First-principles data

Compound; System; Theory; Remark; Result
hydrogen-passivated Si(100)-2×1 surface with one hydrogen atom on each dimer atom; etch step (*Si)2(*SiH)SiH + I(g) → (*Si)2(*SiH)Si• + HI(g) (I• taking H), simulation cell of 1.18 nm²; r2SCAN+rVV10; -; change in the cell's outward dipole (after the step, with any gaseous product gone, from the surface before the step) -0.01 e Å
a-SiO₂ with 4.1 surface OH sites per nm²; "etch step (*O)2Si(OH)2 + HCOOH(g) → (*O)Si(OCHO)(OH)2 + *OH (HCOOH breaking the Si-O back bond; once the site has reacted with 1 H2O), Si site, reactant r(Si-O) = 1.61, 1.63, 1.63, 1.63 Å, rupture of the 1.63 Å bond, A_cell = 1.45 nm²"; r2SCAN+rVV10; "one patch of a glass that a learned potential made; one site of one small amorphous model; the surface is metastable, as it has a lower form"; change in the cell's outward dipole (with the products adsorbed, from the surface before the step) 0.29 e Å
H-terminated Si(001)-(2×1); reaction GeCl2(g) + H* → GeHCl2* (insertion in a surface bond) at a surface Ge atom next to Si, in-plane supercell area of 2.36 nm²; r2SCAN+rVV10; -; "change in the cell's outward dipole (at the transition state, from the surface before the step) -0.48 e Å; Hirshfeld charge of the reacting H atom (at the transition state) -0.09 e; change in the cell's outward dipole (with the products adsorbed, from the surface before the step) -0.39 e Å"
a-Si₃N₄ surface at coverages of 4.3 nm⁻² for NH₂ and 4.3 nm⁻² for NH; "etch step (*N)2SiF2 + H2O(g) → (*N)SiF2(OH) + *NH (H2O breaking the Si-N back bond; once the site has reacted with 1 HF; the site also has a dative bond to *NH), at the Si that starts bonded to F at 1.64, F at 1.68, N at 1.86, N at 1.96 and N at 1.97 Å, whose 1.96 Å bond breaks, 1.16 nm² cell"; r2SCAN+rVV10; "its edge-sharing tetrahedra may be unusually reactive; one patch of a glass that a learned potential made; one site of one small amorphous model; other bonds change too; the surface is metastable, as it has a lower form"; change in the cell's outward dipole (with the products adsorbed, from the surface before the step) 0.25 e Å